Relaxed structures from a DFT study of Ti on Mg's site in MgO (Fm-3m)

They can include metastable forms, forms that only their symmetry keeps from distorting, and reference structures, such as a clean host or a free molecule. Many lattices were held, and may come from another functional. Learned potentials proposed many of the starting structures, and made any amorphous part.

A supercell with the defect (79 Mg, 80 O and 1 Ti atoms, charge +1, net moment 1 μB), relaxed in HSE06:
160
Lattice="4.2038 8.4076 -8.4076 8.4076 8.4076 4.2038 8.4076 -8.4076 4.2038" pbc="T T T"
Mg 4.203 6.288 -6.268
O 6.301 6.31 -6.311
Mg 8.414 6.304 -6.301
Mg 6.327 8.409 -6.284
Mg 8.415 10.511 -6.301
O 8.406 2.098 -4.205
Mg 10.47 2.121 -4.205
O 2.102 4.204 -4.204
Mg 4.204 4.2 -4.199
O 6.303 4.205 -4.205
Mg 8.402 4.207 -4.204
O 10.52 4.192 -4.205
O 4.203 6.309 -4.202
Mg 6.309 6.304 -4.198
O 8.409 6.304 -4.206
Mg 10.51 6.309 -4.204
O 6.303 8.408 -4.205
Mg 8.413 8.408 -4.2
O 10.51 8.408 -4.205
O 8.408 10.511 -4.206
Mg 10.51 10.507 -4.204
O 10.52 12.622 -4.205
Mg 6.307 0 -2.102
O 8.409 0 -2.105
Mg 10.489 0.001 -2.081
O 12.611 -0.002 -2.114
O 2.096 2.096 -2.096
Mg 4.211 2.104 -2.106
O 6.306 2.102 -2.102
Mg 8.402 2.103 -2.099
O 10.516 2.097 -2.108
Mg 12.612 2.121 -2.063
O 14.707 2.096 -2.107
O 4.202 4.202 -2.1
Mg 6.306 4.204 -2.102
O 8.409 4.202 -2.105
Mg 10.507 4.205 -2.1
O 12.611 4.191 -2.112
Mg 14.715 4.206 -2.099
O 6.306 6.306 -2.102
Mg 8.409 6.305 -2.106
O 10.511 6.303 -2.104
Mg 12.611 6.308 -2.102
O 14.711 6.303 -2.103
Mg 6.306 8.408 -2.102
O 8.408 8.408 -2.105
Mg 10.512 8.407 -2.107
O 12.61 8.408 -2.102
Mg 14.71 8.408 -2.105
O 16.814 8.407 -2.1
Mg 8.408 10.511 -2.105
O 10.51 10.512 -2.104
Mg 12.611 10.507 -2.103
O 14.711 10.512 -2.103
Mg 10.507 12.609 -2.1
O 12.611 12.622 -2.112
Mg 14.715 12.609 -2.1
Mg 6.309 -2.103 0.001
O 8.409 -2.103 0.001
Mg 10.505 -2.103 0.007
O 2.09 0.001 0
Mg 4.226 -0.001 0.001
O 6.309 0 0
Mg 8.405 0 0.005
O 10.512 0 0.001
Mg 12.61 0 0.02
Mg 2.142 2.121 0
O 4.204 2.098 0
Mg 6.31 2.103 0
O 8.409 2.103 0
Mg 10.506 2.103 0.007
O 12.611 2.099 0.002
Mg 14.716 2.103 0.007
Mg 4.21 4.208 0
O 6.308 4.205 0.001
Mg 8.408 4.2 -0.006
O 10.509 4.204 0
Mg 12.611 4.207 0.006
O 14.711 4.203 -0.002
Mg 16.81 4.2 0
Mg 6.303 6.305 -0.006
O 8.409 6.309 -0.002
Mg 10.514 6.304 -0.007
O 12.61 6.304 -0.001
Mg 14.71 6.305 -0.001
O 16.814 6.309 -0.001
Mg 18.877 6.287 -0.001
Mg 8.409 8.408 -0.023
O 10.506 8.407 0
Mg 12.615 8.408 -0.006
O 14.71 8.408 -0.001
Mg 16.793 8.408 -0.001
O 18.929 8.407 -0.001
Mg 10.514 10.511 -0.007
O 12.61 10.511 -0.001
Mg 14.71 10.511 -0.002
O 4.204 -4.204 2.102
Mg 6.304 -4.202 2.099
O 8.408 -4.214 2.111
Mg 10.512 -4.201 2.1
O 6.307 -2.104 2.103
Mg 8.408 -2.099 2.102
O 10.508 -2.104 2.104
Mg 12.611 -2.103 2.105
O 4.203 0 2.099
Mg 6.31 0 2.104
O 8.409 0 2.102
Mg 10.507 0 2.106
O 12.611 0 2.104
O 6.308 2.104 2.102
Mg 8.408 2.099 2.102
O 10.509 2.105 2.104
Mg 12.611 2.103 2.106
O 14.713 2.102 2.102
O 4.204 4.204 2.102
Mg 6.304 4.201 2.099
O 8.408 4.215 2.111
Mg 10.513 4.202 2.1
O 12.61 4.205 2.105
Mg 14.713 4.204 2.102
O 16.817 4.205 2.099
O 6.312 6.311 2.107
Mg 8.408 6.285 2.062
O 10.504 6.311 2.107
Mg 12.618 6.304 2.098
O 14.713 6.306 2.102
Mg 16.809 6.304 2.106
O 18.923 6.311 2.096
O 8.407 8.409 2.114
Mg 10.534 8.408 2.079
O 12.611 8.408 2.104
O 8.408 -6.396 4.203
Mg 8.408 -4.18 4.203
O 10.5 -4.216 4.204
O 8.408 -2.103 4.204
Mg 10.509 -2.099 4.204
O 12.611 -2.103 4.205
Mg 8.408 0 4.204
O 10.509 0 4.204
Mg 12.606 0 4.2
O 14.716 0 4.205
O 8.408 2.103 4.204
Mg 10.509 2.099 4.204
O 12.611 2.103 4.205
Mg 14.71 2.103 4.198
O 16.816 2.098 4.203
Mg 8.408 4.18 4.204
O 10.499 4.214 4.205
Mg 12.617 4.2 4.204
O 14.716 4.202 4.205
Mg 16.815 4.207 4.198
Mg 10.548 6.286 4.207
O 12.613 6.309 4.205
O 8.409 6.394 4.204
Ti 8.408 8.407 4.2
Mg 12.604 -2.102 6.301
Mg 14.691 0.001 6.284
Mg 12.604 2.103 6.301
O 14.718 2.095 6.312
Mg 16.817 2.121 6.267
